DFT results

PET-OMAD-S (machine-learned potential) run on CdZnSn2O6 (R3, rhombohedral), -1.6% biaxial strain parallel to (0001) finished: V/N = 12.0 Å³ per atom
DFT (LDA) run on NiPtF6 (R-3, rhombohedral), +0.75% biaxial strain parallel to (0001) finished: largest local spin magnetic moment μ_spin = 1.537 μ_B, total energy per atom referenced to zero strain = 0.115 meV per atom, direction-averaged in-plane stress σ_ip (positive for tension) = 0.463 GPa
DFT (LDA) run on Bi (P63/mmc, hexagonal) finished: density of states N(E) averaged over approximately E_F ± 0.2 eV = 0.598 states/eV per atom, average Fermi velocity = 11.85 10⁵ m/s, energy difference ΔE with respect to the R-3m phase = 127.4 meV per atom
DFT-PBEsol run on A15 Cr3Ge finished: minimum optical phonon frequency ω_min at the Γ point (imaginary modes negative) = 159.6 cm^-1
DFT-PBEsol run on 3C-SiC (F-43m), -3% biaxial strain in the (111) plane finished: reciprocal of the direction-averaged inverse hole effective mass = 0.517 m0; vs observed: unstrained SiC (3C, F-43m): hole mass = 0.45 m_e
DFT-PBE run on MgCd2GeO4 (P3m1) finished: mass density = 5.271 g/cc, average nearest-neighbor distance = 2.054 Å, unit-cell edge length a = 3.599 Å, c-axis lattice parameter = 10.84 Å, Ge-site bond length averaged over the 4 nearest neighbours = 2.043 Å
Stillinger-Weber (force field) run on CdHg2Se3 (P3m1, trigonal) finished: V/N = 28.0 Å³ per atom
DFT (LDA) run on Hf2ZrTiO8 (P-42m, tetragonal) finished: unit-cell edge length a = 4.986 Å, c-axis lattice parameter = 5.000 Å, mass density = 8.337 g/cc, average nearest-neighbor distance = 1.977 Å